{"formula": "C", "sg": "Fd-3m", "case": "recoiling C atom, bonded to 4 C, 184-atom cell at 0 K, kicked along [-1 0.19 0], 47° from pointing at a bonded neighbour, on a line that passes 0.7 Å from the C atom 3.5 Å ahead, one trajectory after a recoil of 35.7 eV", "xc": "PBEsol on r²SCAN geometries", "remark": "not checked against measurements; run without spin, though a magnetic state lies lower", "stored energy of the relaxed damage [eV]": 17.88}
{"formula": "Ni in place of one Ir atom 0.8 Å below the Si-terminated IrSi(011) surface", "case": "axes b < a < c", "xc": "RPBE on rescaled rev-vdW-DF2 geometries", "remark": "the same calculation in rev-vdW-DF2 missed its lab check on pure metals", "substitution energy relative to bulk Ir and ferromagnetic bulk Ni [eV]": 0.04, "E_segr from a like site at 3.5 Å depth to this site (negative if exothermic) [eV]": -0.01}
{"formula": "polar orthorhombic (Pca21) HfO2", "case": "(001) film, in-plane biaxial strain 0%, best (lowest) unconstrained path found for reversing P in 32 f.u.", "xc": "DFT (LDA)", "remark": "not checked against measurements", "energy barrier for polarization reversal [meV per formula unit]": 37.0}
{"formula": "aqueous-phase reaction of HF2⁻ and NH4⁺ with the silicon cluster model Si(SiH3)F2-SiH3 that breaks the Si–Si bond", "case": "3 additional explicit water molecules, 1 M preassociated etchant, associative pathway", "xc": "LC-ωPBE-D3(BJ)/SMD//B3LYP-D4", "remark": "this method missed its lab check; in ωB97M-V/SMD it lies below a neighboring minimum, so is no barrier from that side", "Gibbs free energy of the fourth transition state (2 H transfers) relative to the separated reactants at 25 °C [kJ/mol]": 49.7}
{"formula": "tungsten–iridium interface formed by joining the bcc W(110) and fcc Ir(111) surfaces", "case": "stack given from the bottom upwards, 14:15 matched surface cells, coherency strain up to 1.4%, azimuthal misorientation 11° between successive crystals' close-packed rows", "xc": "DFT-r2SCAN", "remark": "an idealized interface", "interlayer distance between the lower W and the upper Ir [Å]": 2.28, "smallest nearest-neighbour W–Ir separation between the lower tungsten and upper iridium crystals [Å]": 2.48}
{"formula": "the reactant complex of the gas-phase reaction MoOCl4 + HOSiH2OSiH2OH → MoO(OSiH2OSiH2OH)Cl3 + HCl", "case": "singlet; second reactant: a molecular model of a pair of neighbouring silanols; surface modeled: silica", "xc": "r²SCAN-D4//ωB97X-D3(BJ)", "remark": "not checked against measurements", "enthalpy minus the summed enthalpies of the isolated reactants, all at 298 K [kJ/mol]": -62.3}
{"formula": "T-phase (P4mm) BaTiO3 (001) layer between two grounded Pt (001) contacts", "case": "13 cation planes thick, ending in TiO2, fcc Pt strained to fit the film, abrupt single-domain model", "xc": "PBEsol on r²SCAN+rVV10 geometries", "remark": "the same calculation in HSE06 missed its lab check; carriers spilled into the film in r2SCAN+rVV10, so barriers and fields reflect a pinned band edge, not the interface", "electron Schottky barrier height with polarization pointing away from the interface [eV]": 0.17, "n-type SBH (polarization into the interface) [eV]": -0.31, "depth of the valence-band maximum below the electrode Fermi level (P away from the interface) [eV]": 1.64, "φBp at the interface where P points from the film into the electrode [eV]": 2.11}
{"formula": "one Ag atom on free-standing monolayer 1T-HfS2 with one S vacancy in the upper face", "case": "where it lands from above, in a periodic sheet of 47 atoms", "xc": "HSE06+rVV10 on r²SCAN+rVV10 geometries", "remark": "the spin state depends on the k-mesh", "HOMO level, with the atom-side vacuum level as zero [eV]": -5.01, "lowest unoccupied molecular orbital (LUMO) energy with respect to the vacuum on the atom's side of the sheet [eV]": -4.71}
{"formula": "ruthenium adatom on the Al termination of Os2Al3-type Ru2Al3(001)", "case": "ideal surface with the energetically preferred termination", "xc": "DFT-PBEsol", "remark": "the same calculation in r2SCAN missed its lab check on pure metals' adatoms; uses lower magnetic states in which it wasn't relaxed", "migration energy [eV]": 1.49, "effective diffusion barrier, formation energy plus migration barrier, stoichiometric crystal at 300 °C [eV]": 3.82}
{"formula": "low-density amorphous InGaZnO4 (5.53 g/cm³)", "case": "In atom (neighbours O at 2.05, 2.09, 2.11, 2.15 and 2.49 Å; nearest metal Ga at 3.04 Å; 3.69 Å from the defect) at an O vacancy holding one H (charge 0; as H on metal; the missing O was bonded to 2 In and 1 Zn; nearest metals Zn at 1.9 Å, In at 2.2 Å, In at 2.2 Å, In at 3.2 Å and Zn at 3.2 Å)", "xc": "HSE06 on r²SCAN geometries", "remark": "a learned potential made the glass; it may ionize in a larger cell; this form is never the stable one in HSE06", "l = 0 component of the spin population in the atom's PAW augmentation sphere [electrons]": 0.002, "p spin population ρp inside the atom's PAW sphere [electrons]": 0.001, "d-orbital spin population in the atom's PAW sphere [electrons]": 0.000}
{"formula": "gaseous AlCl(OH)", "case": "name: chloro(hydroxo)aluminium", "xc": "r²SCAN-D4//ωB97X-D3(BJ)", "remark": "not checked against measurements", "first vertical ionization energy [eV]": 8.60, "adiabatic ionisation energy [eV]": 7.70, "VEA [eV]": 1.26, "adiabatic electron affinity EA_ad [eV]": 1.72, "vertical detachment energy (VDE) of the anion [eV]": 2.28}
{"formula": "gaseous ZnCl(NEt2)", "case": "name: chloro(diethylamido)zinc", "xc": "ωB97X-D3(BJ)", "zero-point energy EZP [eV]": 3.815}